When trigonal NbW3VC5 (P3m1) is calculated with GGA-PBEsol (remark: without LO-TO splitting), the highest optical phonon frequency at Γ is 742 cm^-1. When trigonal Ti2S3Se (P-3m1) is calculated with rVV10, the bulk modulus B0 is 40 GPa. When tetragonal Au4CuSi (P4/mmm) is calculated with AM05, the mean atomic volume is 17.2 Å³/atom. When HfTa4NbC6 (P3m1) is calculated with HSE (remark: doubtful: it includes the strain energy of another functional's geometry), the ΔEf is -0.80 eV per atom. We ran GGA-PBEsol on Mg4CuGa (I422) and found that its mean density of states in a window of roughly ±0.2 eV centred on EF is 0.384 states/eV per atom. When tetragonal SrCa3S4 (P4/mmm) (uniaxial [110] strain of -1.5%) is calculated with vdW-DF2, the lowest zone-center optical phonon frequency (negative if imaginary) is 73.37 cm^-1. Experiment gives unstrained CaZn2P2 (CaAl2Si2 type, P-3m1) a = 4.038, c = 6.836 Å (X-ray diffraction). We ran r²SCAN on trigonal CaZn2P2 (P-3m1) (uniaxial [11-20] strain of +4.5%) and found that its unit-cell parameter a is 4.033 Å, its c lattice constant is 6.753 Å, its mass per unit volume is 3.962 g/cm³, its mean NN distance is 2.519 Å, its shortest bond length from Zn to its first coordination sphere is 2.421 Å and its maximum distance from Zn to its first-shell neighbors is 2.501 Å. When orthorhombic Si2CGe (Pmn2_1) (uniaxial [010] strain of +2.4%) is calculated with HSE, the mean density of states in a window of roughly ±0.2 eV centred on EF is 0.144 states/eV per atom. We ran HSE on Ba2C (P4/nmm) and found that its theoretical bandgap energy is 0.00 eV. When Mg2Ag6B (Fm-3m) is calculated with DFT-LDA (remark: without LO-TO splitting), the highest optical phonon frequency at Γ is 534 cm^-1. When cubic Rb2NaCdF6 (Fm-3m) is calculated with r²SCAN, the lowest zone-center optical phonon frequency (negative if imaginary) is 41.17 cm^-1. When trigonal MgLaCuP2 (P3m1) is calculated with GGA-PBEsol, the elastic-constant Debye temperature TD is 374.4 K. When rhombohedral VFeO3 (R3c) is calculated with r²SCAN+rVV10, the mean density of states in a window of roughly ±0.4 eV centred on EF is 0.700 states/eV per atom, the spin polarization P close to the Fermi level is 16.26 %, the largest single-site spin moment (m_max) is 3.789 μB and the enthalpy of mixing ΔH_mix from the R-3c end members Fe2O3 and V2O3 is 4.450 meV per atom. We ran PET-MAD-S 1.6 (machine-learned potential) on cubic SiF3 (Fm-3m) and found that its mean atomic volume is 14.0 Å³/atom. When rhombohedral Sr2NBr (R3m) is calculated with GGA-PBEsol (remark: doubtful: two programs disagree under PBEsol), the birefringence n∥ − n⊥ relative to the optic axis is -0.047. We ran r²SCAN on monoclinic TiSi3O8 (C2/m) and found that its mass per unit volume is 4.277 g/cm³, its mean NN distance is 1.784 Å, its unit-cell parameter a is 8.535 Å, its length of lattice vector b is 5.513 Å, its c lattice constant is 4.293 Å and its conventional-cell β is 90.87 °.